Computed values

We ran PBE0 on tetragonal BiOI (P4/nmm) and found that its calculated smallest direct band-gap energy E_g,dir is 3.39 eV. As measured, it has a smallest direct gap of 1.94 eV (298 K, optical absorption).